Calculated properties

[r²SCAN+SOC] monoclinic Rb2ZrCl4Br2 (010) surface [C2/m], 7.2-Å-thick slab: surface energy = 0.1 J/m²
[DFT (LDA)] NiBiSe [P213], (001) surface, 9.2 Å film (remark: doubtful: it includes the strain energy of another functional's geometry): surface energy = 0.7 J/m²
[DFT (r2SCAN)] hexagonal MgSc2B6 (10-10) surface [P6/mmm], 4.7-Å-thick slab: surface energy = 3.1 J/m²
[EAM (force field)] monoclinic Ag7Cu2 (100) surface [C2/m], 13.0-Å-thick slab: surface energy = 1.1 J/m²
[MACE-MPA-0 (machine-learned potential)] zircon-type scandium orthoarsenate (110) surface [I41/amd], 9.5-Å-thick slab: surface energy = 0.7 J/m²
[DFT (PBEsol)] hcp metallic silver (10-11) surface [P63/mmc], 8.8-Å-thick slab: surface energy = 1.1 J/m² [lab value: Ag (Fm-3m): mean surface energy 1.14 J/m²]
[DFT (PBEsol)] orthorhombic Cd4HgS4Te (100) surface [Imm2], 4.2-Å-thick slab: surface energy = 0.3 J/m²
[DFT (LDA)] MnCo2 [Cmcm], (001) surface, 9.7 Å film (remark: doubtful: it includes the strain energy of another functional's geometry): surface energy = 3.4 J/m²
[DFT (r2SCAN)] orthorhombic YMn2PN (100) surface [Cmcm], 3.6-Å-thick slab: surface energy = 1.5 J/m²
[PET-OMat-S (machine-learned potential)] rhombohedral Mn3C2 (0001) surface [R-3c], 8.8-Å-thick slab: surface energy = 2.5 J/m²
[r²SCAN+SOC] monoclinic lanthanum indium oxide (010) surface [P21/m], 4.1-Å-thick slab (remark: doubtful: it includes the strain energy of another functional's geometry): surface energy = 0.9 J/m²
[WC] Y3Pd2Al [P4/mmm], (101) surface, 9.9 Å film (remark: doubtful: it includes the strain energy of another functional's geometry): surface energy = 1.6 J/m²
[DFT (r2SCAN)] monoclinic PtAu3In2 (100) surface [C2/m], 6.3-Å-thick slab: surface energy = 0.9 J/m²
[HISS] VTa2NbC4 [R3m], (11-20) surface, 4.6 Å film (remark: doubtful: it includes the strain energy of another functional's geometry): surface energy = 3.7 J/m²
[r²SCAN+SOC] La5YSb6 [C2/m], (010) surface, 6.8 Å film (remark: doubtful: it includes the strain energy of another functional's geometry): surface energy = 1.1 J/m²
[vdW-DF3-opt2] Zr2TaRh [P4/mmm], (110) surface, 9.3 Å film (remark: doubtful: it includes the strain energy of another functional's geometry): surface energy = 2.1 J/m²